crystal & symmetry & system & method & result \\
\hline
FeW$_{4}$(N$_{3}$)$_{23}$NBr & No. 1 & - & r²SCAN+rVV10 & bulk modulus K 11 GPa \\
Ba3SiO & Pnma & carriers: electrons & HSE06 with spin-orbit coupling where it matters, over all directions & conduction-band effective mass 0.40 m0 \\